With PBE+D3(BJ), we obtain for Se substituting for N in gamma-Ge3N4 (Fd-3m) (1 in 16) (remark: doubtful: it includes the strain energy of another functional's geometry) a ΔE_sub of 3.55 eV.

With GGA-PBEsol, we obtain for As substituting for Si (next to 3 Ge and 1 Si) in GeSi2 (P3m1) (1 in 16) a ΔE_sub of 0.43 eV.

Calculations on a Te dopant on a Sb site (site 2 of 4) in InGa3Sb4 (#160) (1 of 16 replaced) with MACE-MPA-0 (machine-learned potential) yield a ΔE_sub of -0.16 eV.

With revTPSS, we obtain for Hg substituting for In in In4Sb3As (P-43m) (1 in 16) (remark: doubtful: it includes the strain energy of another functional's geometry) a ΔE_sub of 0.68 eV.

Calculations on a Ti dopant on a Nb site in HfTaNbC3 (#107) (1 of 5 replaced) with MACE-MPA-0 (machine-learned potential) yield a ΔE_sub of -0.67 eV.

With r²SCAN, we obtain for a Sn dopant on a Si site (site 5 of 7) in MoCoNi3Si7 (#160) (1 of 21 replaced) a ΔE_sub of 1.32 eV.

With GGA-PBEsol, we obtain for a F dopant on an O site (next to 2 Ti) in lead zirconate titanate 50/50 (#25) (1 of 24 replaced) a ΔE_sub of 0.15 eV.

With r²SCAN, we obtain for a vanadium dopant on a Ti site in TiSnSe4 (#156) (1 of 4 replaced) (remark: doubtful: it includes the strain energy of another functional's geometry) a ΔE_sub of 1.70 eV.

Calculations on a Ba dopant on a K site in KMgP (#67) (at a (110) biaxial strain of -4.5% (ordered structure's axes), site fraction 1/8) with GGA-PBE (remark: doubtful: it includes the strain energy of another functional's geometry) yield a ΔE_sub of 0.50 eV.

With PET-OMat-S (machine-learned potential), we obtain for Ga substituting for In in Mo3InSe3 (P63/m) (1 in 4) a ΔE_sub of 0.37 eV.

Calculations on As substituting for S in 2H-TaS2 (P63/mmc) (1 in 16) with rev-vdW-DF2 (remark: doubtful: it includes the strain energy of another functional's geometry) yield a ΔE_sub of 2.50 eV.

Calculations on a substitutional B dopant in cubic diamond (carbon) (1 of 54 replaced) with PET-OMat-S+D3(BJ) (machine-learned potential) yield a ΔE_sub of 1.25 eV.